Simulation summary

Task: estimate the r2SCAN result for Tc8RhGe in Amm2.
Answer: calculated band gap 0.00 eV

Task: estimate the HSE06 result for SrCaB12O8N8 in C2.
Answer: calculated band gap 6.07 eV

Task: estimate the DD-r2SCANH with spin-orbit coupling result for AlSiAs in Pmn21, No. 31.
Answer: calculated band gap 1.59 eV

Q: What does r2SCAN+D4 give for Sb2TeSe2 in Pnma?
A: The calculated band gap is 1.09 eV.